DFT results

[r2SCAN] hexagonal Ti6BAs2 (P-62m) (remark: doubtful): phonon-limited basal-plane resistivity at room temperature = 109.2 micro-ohm cm, phonon-limited resistivity along the c axis at room temperature = 18.57 micro-ohm cm, λ = 0.160, electron mean free path λ (300 K) = 8.403 nm
[evGW0@r2SCAN] orthorhombic Ca2PF (Pmmn), (001) in-plane biaxial strain of +3%, no out-of-plane cell relaxation: calculated Eg^dir = 2.642 eV
[PBEsol] Rb4SeTe (R-3m), -2.4% biaxial strain in the (11-20) plane (remark: without LO-TO splitting): highest optical phonon frequency at Γ = 111 1/cm
[PET-MAD-S 1.6 (machine-learned potential)] trigonal Li2TiF6 (lithium hexafluorotitanate) (P-31m): bulk modulus B0 = 64 GPa
[r2SCAN] monoclinic CsCdHgGaSe4 (C2): enthalpy of formation = -0.77 eV/atom
[r2SCAN] zincblende beryllium telluride, uniaxial strain ∥ [001]: +1.5%, transverse dimensions constant: strain energy = 1.574 meV/atom, tension-positive uniaxial stress = 1.498 GPa
[r2SCAN] trigonal TiZnB (P-3m1): calculated band gap Eg = 0.00 eV
[HSE06] tetragonal Sr4ZnIn (P4/mmm) (remark: doubtful: it includes the strain energy of another functional's geometry): enthalpy of formation = -0.21 eV/atom